r2SCAN on HSE06 geometries gives a Si substitutional on B adjacent to a Si substitutional on B (Si_B–Si_B) in h-BN (space group P63/mmc, no. 194) (at the measured lattice, charge +1, spin 1/2, about C1 symmetry, nucleus: N with 2 B at 1.43 Å and 1 Si at 1.69 Å, 1.69 Å from the atom with the most spin) (remark: in a test radical the isotropic part was over 25% off the all-electron value) an isotropic hyperfine parameter A_iso of ¹⁴N of 21.8 MHz and a ¹⁴N dipolar HFCC A_dip (A∥ = A_iso + 2A_dip) of 3.23 MHz.
DD-PBE0 on HSE06 geometries gives a Mn substitutional on Si (Mn_Si) in sinoite (Si2N2O) (charge 0, spin 3/2, about C1 symmetry, nucleus: N with 2 Si at 1.71 to 1.72 Å and 1 Mn at 1.82 Å, 1.82 Å from the atom with the most spin) an isotropic hyperfine parameter A_iso of ¹⁴N of -6.34 MHz, a ¹⁴N dipolar HFCC A_dip (A∥ = A_iso + 2A_dip) of -1.82 MHz, an e²Qq/h (¹⁴N) of -2.71 MHz and an atomic spin population (Voronoi partitioning) of -0.022 electrons.
PBEsol on HSE06 geometries gives a Ru substitutional on Ga (Ru_Ga) in wurtzite GaN (space group P63mc, no. 186) (charge -1, spin 2, about Cs symmetry, nucleus: N with 3 Ga at 1.89 to 1.91 Å and 1 Ru at 2.16 Å, 2.16 Å from the atom with the most spin) (remark: the ground state is unsure) an isotropic hyperfine parameter A_iso of ¹⁴N of 4.58 MHz, a ¹⁴N dipolar HFCC A_dip (A∥ = A_iso + 2A_dip) of 0.93 MHz, an e²Qq/h (¹⁴N) of -0.68 MHz and an atomic spin population (Voronoi partitioning) of 0.184 electrons.
r2SCAN on HSE06 geometries predicts that Li on Al's site next to Zn on Al's site in wurtzite AlN (space group P63mc) (charge -1, spin 1, about Cs symmetry, nucleus: N with 3 Al at 1.90 to 1.91 Å and 1 Li at 2.23 Å, with the most spin) (remark: in a test radical the isotropic part was over 25% off the all-electron value) has an isotropic hyperfine parameter A_iso of ¹⁴N of 20.5 MHz and a ¹⁴N dipolar HFCC A_dip (A∥ = A_iso + 2A_dip) of 16.8 MHz.
DD-PBE0 on HSE06 geometries gives Ge on Si's site next to P on Si's site in beta-Si3N4 (space group P63/m) (charge 0, spin 1/2, about C1 symmetry, nucleus: N with 2 Si at 1.66 to 1.69 Å and 1 Ge at 1.88 Å, 1.88 Å from the atom with the most spin) (remark: this charge is never the stable one) an isotropic hyperfine parameter A_iso of ¹⁴N of 77.7 MHz, a ¹⁴N dipolar HFCC A_dip (A∥ = A_iso + 2A_dip) of 6.53 MHz, an e²Qq/h (¹⁴N) of -2.06 MHz and an atomic spin population (Voronoi partitioning) of 0.148 electrons.
PBEsol on HSE06 geometries predicts that a F substitutional on O adjacent to a N substitutional on O (F_O–N_O) in ZrSiO4 (space group I41/amd, no. 141) (charge +1, spin 1/2, about Cs symmetry, nucleus: N with 1 Si at 1.74 Å and 2 Zr at 2.22 to 2.30 Å, part of the defect and with the most spin) has an isotropic hyperfine parameter A_iso of ¹⁴N of 17.4 MHz, a ¹⁴N dipolar HFCC A_dip (A∥ = A_iso + 2A_dip) of 35.2 MHz, an e²Qq/h (¹⁴N) of 5.21 MHz and an atomic spin population (Voronoi partitioning) of 0.792 electrons.
r2SCAN on HSE06 geometries predicts that a N substitutional on O adjacent to a Ti substitutional on Hf (N_O–Ti_Hf) in o-HfO2 (space group Pca21, no. 29) (charge 0, spin 1/2, on the O site with 3 Hf at a mean 2.10 Å, about C1 symmetry, nucleus: N with 1 Ti at 1.94 Å and 2 Hf at 2.26 Å, part of the defect and with the most spin) (remark: this charge is never the stable one; the electron may be partly the host's own; in a test radical the isotropic part was over 25% off the all-electron value) has an isotropic hyperfine parameter A_iso of ¹⁴N of 45.1 MHz and a ¹⁴N dipolar HFCC A_dip (A∥ = A_iso + 2A_dip) of 36.8 MHz.
r2SCAN on HSE06 geometries gives a N substitutional on O adjacent to an Al vacancy defect (N_O–Vac_Al) in theta-Al2O3 (charge +3, spin 1/2, on the Al site with 4 O at a mean 1.77 Å and the O site with 3 Al at a mean 1.83 Å, about Cs symmetry, nucleus: N with 3 O at 1.32 to 1.34 Å, part of the defect and with the most spin) (remark: in a test radical the isotropic part was over 25% off the all-electron value) an isotropic hyperfine parameter A_iso of ¹⁴N of 135 MHz and a ¹⁴N dipolar HFCC A_dip (A∥ = A_iso + 2A_dip) of 30.9 MHz.